{"compound": "Pb3Zr2SnO9", "space_group": "Pm", "method": "WC", "m_e* [m0]": 0.61}
{"compound": "PbHg2SeTe2", "space_group": "Imm2", "method": "GLLB-SC", "m_e* [m0]": 0.23}
{"compound": "AlGa2N3", "space_group": "#156", "system": "ε_biax = +1% in the (0001) plane", "method": "DFT-PBE", "m_e* [m0]": 0.19}
{"compound": "Al4GaInN6", "space_group": "#8", "method": "revPBE", "m_e* [m0]": 0.25}
{"compound": "CaO6PbTi2", "space_group": "#25", "system": "under an applied pressure of 2.5 GPa", "method": "DFT (LDA)", "remark": "doubtful", "m_e* [m0]": 0.83}
{"compound": "Pb4SSe2Te", "space_group": "#6", "method": "rev-vdW-DF2", "m_e* [m0]": 0.37}
{"compound": "SSe3Sn2", "space_group": "#164", "system": "ε_biax = +1% in the (0001) plane", "method": "PBE+D3", "m_e* [m0]": 0.31}
{"compound": "BP", "space_group": "F-43m", "system": "on the lattice of BAs", "method": "r2SCAN+rVV10", "m_e* [m0]": 0.31, "expt.": "unstrained BP (zincblende, F-43m): electron mass 0.67 m_e (300 K)"}